First-principles data

Calculations on ScMn2Si [C2] with r²SCAN yield a density of 4.94 g/cm³, an energy above competing phases of 115 meV/atom, a cohesive energy of 4.18 eV/atom and a states at Fermi level of 0.67 per eV per atom.
Calculations on CsCdAs [P-6m2] (no spin) with r2SCAN+rVV10 yield a density of 5.18 g/cm³ and a cohesive energy of 2.25 eV/atom.
With r2SCAN+rVV10, we obtain for Ga3SbSe3 [R3m] a density of 5.28 g/cm³, an energy above competing phases of 65 meV/atom and a cohesive energy of 3.37 eV/atom.
With r²SCAN, we obtain for Al3C2 [P-3m1] a density of 2.92 g/cm³, an energy above competing phases of 36 meV/atom, a cohesive energy of 5.37 eV/atom and a states at Fermi level of 0.04 per eV per atom.
Calculations on Co2Pt8Be7Ga3 [P4/mmm] with r²SCAN yield a density of 13.80 g/cm³, an energy above competing phases of 55 meV/atom, a cohesive energy of 5.12 eV/atom and a states at Fermi level of 0.22 per eV per atom.
With r²SCAN, we obtain for NdHfAl2 [R3m] a density of 7.29 g/cm³, an energy above competing phases of 107 meV/atom and a states at Fermi level of 0.53 per eV per atom.
With r²SCAN, we obtain for K5Sr4Ta5Tc4O27 [P4/mmm] a density of 6.62 g/cm³, an energy above competing phases of 25 meV/atom and a cohesive energy of 6.09 eV/atom.
With r²SCAN, we obtain for Fe6PdCuAl8 [P4/mmm] a density of 5.88 g/cm³, an energy above competing phases of 27 meV/atom, a cohesive energy of 4.35 eV/atom and a states at Fermi level of 0.47 per eV per atom.
With r²SCAN, we obtain for Ca3La2N4 [Cm] a density of 4.34 g/cm³, an energy above competing phases of 64 meV/atom and a cohesive energy of 4.84 eV/atom.
With r²SCAN, we obtain for La2NbAg [P4/nmm] a density of 6.96 g/cm³, an energy above competing phases of 112 meV/atom, a cohesive energy of 4.31 eV/atom and a states at Fermi level of 0.95 per eV per atom.
With SCAN, we obtain for YCuO3 [Pnma] a density of 5.94 g/cm³.
With r2SCAN+rVV10, we obtain for Pb2F3 [P-3] a density of 8.34 g/cm³, an energy above competing phases of 42 meV/atom, a cohesive energy of 4.06 eV/atom and a states at Fermi level of 0.04 per eV per atom.